hybrid DFT (HSE06) run on Ag2Cu4BiAsSe8 in Amm2 finished: energy of mixing from AgCu2AsSe4 and AgCu2BiSe4 in the I-42m structure = 8.291 meV/atom